DFT (r2SCAN) run on RuTa₁₅ in Pm-3m, no. 221, neutral missing Ta atom (site 3 of 4), 32-atom simulation cell, Ru-rich chemical potentials finished: formation energy = 3.33 eV
r²SCAN+rVV10 run on InLa₃Mg₂ (110) in P4/mmm, no. 123, 5.5 Å thick layer finished: WF = 3.51 eV
DFT (r2SCAN) run on Co₂CaP₂ in P3₂21, no. 154, Ru-on-Co substitution (site 2 of 2), 1-in-12 replacement finished: ΔE_sub = 0.05 eV
DFT (r2SCAN) run on HgPH₃ in P2₁/m, no. 11, ultrathin sheet, 2-layer finished: valence band maximum below the vacuum level = 5.13 eV
DFT (r2SCAN) run on Sc₅Si₃ in P6₃/mcm, no. 193 finished: a = 7.896 Å, unit cell dimension c = 5.841 Å; vs lab value: a = 7.861, c = 5.812 Å (Mn5Si3 type)
MS0 run on Al₉CoMoNb in P312, no. 149, neutral antisite Nb on the Al sublattice (site 1 of 4), periodic cell with 36 atoms (remark: doubtful) finished: net spin magnetic moment per cell = 3.468 μ_B
hybrid DFT (HSE06) run on AlIn₂PSb₂ in P3m1, no. 156, Cd-on-In substitution (site 3 of 4), 1-in-16 replacement (remark: doubtful) finished: net spin magnetic moment per cell = 0.000 μ_B, largest local magnetic moment (spin contribution) = 0.000 μ_B
DFT-PBEsol run on Pd₂Co₃Fe (10-10) in P-3m1, no. 164, 9.0 Å thick layer finished: E_surf = 2.13 J m-2
PET-OMAD-S (machine-learned potential) run on Al₉Ag₅Cu in C2, no. 5 finished: enthalpy of formation = -0.07 eV/atom
mBEEF run on AuKH₃ in I4/mmm, no. 139 finished: computed largest gap near EF = 1.955 eV, computed E_LUMO − E_HOMO = 1.955 eV
DFT-PBEsol run on AlCuCe (10-10) in P-62m, no. 189, 5.9 Å thick layer finished: magnetization M = 0.31 μB per atom
r²SCAN+D3(BJ) run on In4Ga2P5As in Cm, neutral In vacancy (site 1 of 4), 36-atom cell (remark: doubtful: the moment doesn't fit the electron count, so bands are partly filled on this k-mesh) finished: net spin magnetic moment per cell = 1.667 μ_B, largest local magnetic moment (spin contribution) = 0.439 μ_B